Calculated properties

- Zr₃O (zirconium oxide) in P6₃22, point defect Se_O, 1 in 6: vdW-DF2 substitution energy 5.11 eV
- InGa₄As₂Sb₃ in I-4m2, point defect Sn_Sb (next to 4 Ga), 1 in 15: HSE06 calculated widest gap near the Fermi level 0.339 eV, calculated gap between filled and empty levels 0.000 eV
- HfZrTi₂Si₈ (hafnium zirconium titanium silicide) in Pmm2, point defect Lu_Zr, 1 in 4: TM density of states within about 0.4 eV of the Fermi level 0.258 states/eV per atom
- Y-Fe-Sn compound YFe₄Sn₆, (001) film, about 9 Å thick (on the ordered crystal's own axes), with Si for the outermost Sn: PBEsol work function 4.93 eV
- LaRhGe₂ (lanthanum rhodium germanide) in Cmcm, (001) face, 6.5 Å film: r2SCAN+D3(BJ)-ATM density of states within about 0.2 eV of the Fermi level 0.504 states/eV per atom
- Al3GaSb2As2 in Amm2: r2SCAN volume 27.3 Å³/atom
- Ti-Cr-Co compound TiCrCo₂ in P4/mmm, neutral point defect V_Ti, 32-atom cell, from the pure elements: r2SCAN (remark: doubtful) formation energy 4.57 eV
- Fe-Ir compound Fe₃Ir₈ in C2/m, (100) face, 8.1 Å film: HSE06 calculated band gap 0.00 eV
- MgSc2Ni in P4/mmm, (110) surface, 9.0 Å film: LDA calculated band gap 0.00 eV
- Ga₄Al₂AsSb₅ in P3m1, point defect Bi_Sb (site 3 of 5), 1 in 20: r2SCAN+D4+SOC substitution energy 0.66 eV
- Zr-Ta-Nb compound ZrTaNb₂ in P4/mmm, point defect W_Nb, 5% W: mBEEF density of states within about 0.4 eV of the Fermi level 1.439 states/eV per atom
- Nb-Ni-Al compound Nb₂Ni₃Al in P6₃/mmc: PBEsol elastic Debye temperature 490.9 K
- HfZr₂Co₄Si₄ (hafnium zirconium cobalt silicide) in Imm2: PBEsol density of states within about 0.4 eV of the Fermi level 0.684 states/eV per atom, energy of mixing from Hf3Co4Si4 and Zr3Co4Si4 in the Immm structure -7.316 meV/atom
- cotunnite-type MnF2 in Pnma, (001) surface, 10.3 Å film: HSEsol (remark: not the ground state) magnetic moment 1.67 μB/atom
- L12 UIr₃: LDA+SOC density of states within about 0.2 eV of the Fermi level 1.148 states/eV per atom, mean Fermi velocity 2.113 10⁵ m/s
- Ir4NbSn7 in Amm2, middle pair: r2SCAN density of states within about 0.4 eV of the Fermi level 0.362 states/eV per atom
- Rb2Te5 in C2/m, (110) surface, 13.5 Å film: sX-LDA (remark: doubtful: it includes the strain energy of another functional's geometry) surface energy 0.17 J/m2
- BeCN₂(100) slab in I-4m2, 14.8 Å film: LDA calculated band gap 3.74 eV
- La₂Ti₂O₇ (lanthanum titanium oxide) in C2/m, (110) face, 17.3 Å film: r2SCAN+rVV10 ionization potential 6.35 eV
- Sc-Zr-Zn compound Sc₂ZrZn, (110) film, about 9 Å thick (on the ordered crystal's own axes), with Y for the outermost Sc: PBEsol work function 3.47 eV
- Ba₃Sn₂O₇ (barium tin oxide) in Cmmm, point defect Cl_O (site 4 of 4), 1 in 14: SevenNet-0+D3(BJ) (machine-learned potential) substitution energy 0.18 eV
- Zr₂AlSi₂ (zirconium aluminum silicide) in Immm: PET-OMAD-S (machine-learned potential) lowest optical phonon at the zone centre (negative if imaginary) 127.5 cm⁻¹
- Hf-Ir-Sn compound HfIrSn in Pnma: PBEsol density of states within about 0.4 eV of the Fermi level 0.469 states/eV per atom
- SrAu₂SiSe₄(100) slab in I222, 9.8 Å film: HISS electron affinity 3.23 eV
- CaHf₃N₄ (calcium hafnium nitride) in P6₃/mmc: r2SCAN density of states within about 0.4 eV of the Fermi level 0.228 states/eV per atom
- Hf₄PtSe₆Te₄ in P3m1: HSE06+D3(BJ) formation energy -1.14 eV/atom
- NaLi₃C₂O₆ in P-3m1: G0W0+BSE binding energy of the lowest direct exciton 1.946 eV, refractive index at 589 nm with excitons 1.569
- Sr4Cu2Al3 in C2/m, (110) surface, 11.7 Å film: BEEF-vdW (remark: doubtful: it includes the strain energy of another functional's geometry) surface energy 0.73 J/m2
- Hf4Te3SeH4I4 in R3m: MACE-MPA-0+D3(BJ) (machine-learned potential) bulk modulus 34 GPa
- Sc₂InN₃ (scandium indium nitride) in Cmcm, (001) face, 9.1 Å film: HSE06 calculated band gap 2.54 eV
- In₆AsSb₅(110) slab in Amm2, 8.4 Å film: PBEsol surface energy 0.44 J/m2
- LaAuAs (lanthanum gold arsenide) in P3m1, (11-20) face, 11.0 Å film: HSE06 calculated band gap 0.00 eV